We ran DFT-r2SCAN on La₈Ag₂Au (space group C2/m) and found that its mean Bader basin volume (La) is 30.4 Å³, its mean Bader basin volume (Ag) is 34.7 Å³ and its mean Bader basin volume (Au) is 37.6 Å³. When Sc2CSb (space group P63/mmc) is calculated with DFT-r2SCAN, the field gradient Vzz (Sb) is -34.4 ×10²¹ V/m², the field gradient's asymmetry (Sb) is 0.00, the quadrupole coupling size (Sb) is 451 MHz and the highest NQR line (Sb) is 135 MHz. When ordered Hf₂.₅Zr₀.₅Ru₂ (space group P4/mmm) is calculated with DFT-r2SCAN, the states at the Fermi level per eV per atom of its element (Hf 5d) is 0.34, the states at the Fermi level per eV per atom of its element (Zr 4d) is 0.79 and the states at the Fermi level per eV per atom of its element (Ru 4d) is 0.14. We ran r2SCAN+U on Tl₂CdCoF₆ (space group R-3m) and found that its electron density of states mass is 0.60 m_e, its effective density of conduction states at 300 K is 1.2e+19 per cm³, its distance to the next conduction band of its spin is 0.20 eV, its hole mass is 46 m_e, its hole density of states mass is 21 m_e and its effective density of valence states at 300 K is 2.4e+21 per cm³.